Calculations on the tetragonal IrPt8(110) surface (I4/mmm) (17.6 Å thick) with DFT (PBEsol) yield a theoretical energy gap of 0.00 eV. With DFT (PBEsol), we obtain for the tetragonal DyNi2Si2(100) surface (I4/mmm) (3.9 Å thick) a surface energy of 1.88 J m-2. With DFT-LDA, we obtain for a (110)-oriented film of Cs2In2As2S (about 12 Å thick, orientation given in the ordered crystal's axes, with thallium in place of the outermost cesium) an ionization potential of 4.89 eV. With DFT (PBEsol), we obtain for a Mo-on-Ga substitution (MoGa) in hexagonal InGaS3 (P6_1) (1 out of 6) a net spin magnetic moment per cell of 1 μB and a largest local spin magnetic moment μ_spin of 0.557 μB. Calculations on the tetragonal Fe2Pd3Au(110) surface (P4/mmm) (3.9 Å thick) with HSE06 hybrid DFT yield a mean density of states in a window of roughly ±0.2 eV centred on E_F of 0.295 states/eV per atom, a spin polarization around the Fermi energy of -10.98 % and a largest local spin magnetic moment μ_spin of 3.577 μB. With EAM (force field), we obtain for the monoclinic Pd2Au5Ag2(100) surface (C2/m) (8.5 Å thick) a surface energy of 1.42 J m-2. With DFT (PBEsol), we obtain for the rhombohedral Zn4SSe2Te(11-20) surface (R3m) (10.0 Å thick) a surface energy of 0.33 J m-2. With MS2, we obtain for a Cu-on-Hg substitution (CuHg) in rhombohedral HgMgSeTe (R3m) (1 out of 7) (remark: doubtful: it includes the strain energy of another functional's geometry) a substitution energy E_sub of 1.03 eV. With SOGGA, we obtain for orthorhombic TaMoRuCo5 (Amm2) a theoretical energy gap of 0.00 eV. With HSE12s, we obtain for tetragonal Pt3Al (P4/mbm) a mean density of states in a window of roughly ±0.4 eV centred on E_F of 0.416 states/eV per atom. With DFT (PBEsol), we obtain for tetragonal TaNi4Al5 (P4/mmm) a lowest zone-center optical phonon frequency (negative if imaginary) of 78.11 cm^-1. Calculations on monoclinic Ga2SeSTe (Cc) with DD-PBE0 yield a theoretical energy gap of 2.78 eV. With DFT-LDA, we obtain for rhombohedral HfZn3Ga3 (R-3m) a mean density of states in a window of roughly ±0.4 eV centred on E_F of 0.289 states/eV per atom. With DFT (PBEsol), we obtain for neutral interstitial C (C(i)) in tetragonal Ti5TaIn4 (P4/mmm) (40-atom supercell, referenced to the pure elements) a formation energy E_f of -2.19 eV. With r2SCAN meta-GGA, we obtain for the (010) surface of BaYNO (Pca21) (8.4 Å film) an ionization potential of 2.12 eV. With r2SCAN meta-GGA, we obtain for the cubic V2MoMn(110) surface (Fm-3m) (4.2 Å thick) a vacuum work function of 4.45 eV. Calculations on a (010)-oriented film of MgLa2IrO6 (~8 Å thick, outermost O replaced by Se) with DFT (PBEsol) yield an average nearest-neighbor distance of 2.126 Å, a vertical distance between the top and bottom atoms of 9.710 Å and a nearest-neighbour separation between a substitutional atom and the host film of 2.306 Å. Calculations on the (100) surface of Co7Cu (Imm2) (3.7 Å film) with DFT (PBEsol) yield a vacuum work function of 4.52 eV. With rVV10, we obtain for a Ta-on-Mo substitution (TaMo) (site 3 of 3) in trigonal TiMo3S7Te (P3m1) (1 out of 9) a mean density of states in a window of roughly ±0.4 eV centred on E_F of 0.329 states/eV per atom, a spin polarization around the Fermi energy of 15.30 %, a net spin magnetic moment per cell of 1.78 μB and a largest local spin magnetic moment μ_spin of 0.397 μB. Calculations on a neutral La monovacancy (VLa) in tetragonal La2Cu3ZnAl4 (P-4m2) (30-atom supercell, referenced to the pure elements) with r2SCAN meta-GGA yield a formation energy E_f of 4.28 eV. Calculations on the tetragonal TaSi2C3(100) surface (I-4m2) (4.8 Å thick) with r2SCAN meta-GGA yield a mean density of states in a window of roughly ±0.2 eV centred on E_F of 0.363 states/eV per atom. Calculations on a neutral Ge vacancy (site 4 of 5) in Sn3Ge5 (Cm) (32-atom cell, Ge-rich) with HSE06 hybrid DFT (remark: doubtful: it includes the strain energy of another functional's geometry) yield a formation energy E_f of 1.92 eV. With DFT-LDA, we obtain for a two-dimensional structure of tetragonal Ta5Se2 (I4/mmm) (1 ML) (remark: doubtful: it includes the strain energy of another functional's geometry) an E_f of -0.32 eV atom⁻¹. Calculations on monoclinic MgSbSe2Br (C2/m) with r2SCAN meta-GGA yield an E_f of -0.99 eV atom⁻¹. Calculations on a Ga-on-Mn substitution (GaMn) in hexagonal La3MnAlS7 (P6_3) (1 out of 4) with DFT (PBEsol) (remark: not the ground state) yield a substitution energy E_sub of 0.47 eV. With HSE06 hybrid DFT, we obtain for the tetragonal ScNbSi(100) surface (I4/mmm) (5.7 Å thick) a vacuum work function of 3.88 eV. With HSE06 hybrid DFT, we obtain for a (001)-oriented surface of monoclinic potassium dichloroiodate(I) (KICl2) (C2/c) (4.3 Å thick) a theoretical direct gap E_g,dir of 3.944 eV. Calculations on a Cd-on-In substitution (CdIn) (6-fold site) in orthorhombic barium indium oxide (Ba2In2O5) (Pmm2) (with 25% cadmium) with TASK (remark: doubtful) yield a net spin magnetic moment per cell of 0.375 μB and a largest local spin magnetic moment μ_spin of 0.080 μB. With WC, we obtain for tetragonal Mn2Co4SiGe (P4/mmm) a mean density of states in a window of roughly ±0.4 eV centred on E_F of 0.386 states/eV per atom, a spin polarization around the Fermi energy of 62.88 % and a largest local spin magnetic moment μ_spin of 2.948 μB. Calculations on monoclinic BaHCl2 (P2/m) with DSH yield a theoretical energy gap of 8.55 eV. Calculations on a neutral Zr monovacancy (VZr) (site 4 of 5) in tetragonal Mg3HfZr12 (P4/mmm) (32-atom supercell, referenced to the pure elements) with r2SCAN meta-GGA yield a formation energy E_f of 2.51 eV. With HSE06 hybrid DFT, we obtain for the hexagonal TiPdAl(10-10) surface (P6_3/mmc) (3.8 Å thick) a theoretical energy gap of 0.00 eV.